First-principles data

(110) surface of molybdenum, initially bare, with 3.6 sulfur atoms added per square nanometer, recoil ejection of Mo from the surface, kick along the outward normal to the Mo atom, which has 10 Mo-Mo and 1 Mo-S bonds to the surface and lies 1.68 Å below the highest atom, 0.84 nm² cell at 0 K / r2SCAN molecular dynamics (remark: not checked against measurements) / outward kinetic energy left to the Mo once it has escaped (estimated after a recoil of 8.081 eV) 0.36 eV / outward kinetic energy left to the Mo once it has escaped (estimated after a recoil of 10.7 eV) 3.00 eV